the gas-phase dissociative electron attachment e⁻ + GeHFCl2 → GeHFCl⁻ + Cl | CCSD(T)//ωB97X-D3(BJ) (remark: not checked against measurements) | thermochemical onset at 0 K 1.23 eV
gas-phase dissociative ionization e⁻ + EtNH2 → CH2NH2⁺ + CH3 + 2 e⁻, parent molecule: ethylamine | ωB97M-V//ωB97X-D3(BJ) | thermochemical onset at 0 K 9.71 eV